Simulation summary

P-3m1 HfS2 doped with 6.2×10^20 cm^-3 As on S sites (2.08% substitution), bulk layered crystal, periodic array of neutral dopants, at the undoped r2SCAN+rVV10 lattice, no spin-orbit coupling by LAK on r²SCAN+rVV10 geometries (remark: not checked against measurements; the valence band edge is ill-defined) → theoretical mean energy of the lowest minority-spin As p level in the gap (above the valence band edge) 0.070 eV, theoretical bottom of the lowest minority-spin As p level in the gap (above the valence band edge) 0.00 eV, theoretical top of the lowest minority-spin As p level in the gap (above the valence band edge) 0.15 eV, filling of the lowest minority-spin As p level in the gap 100 %, share on As of the lowest minority-spin As p level in the gap 29 %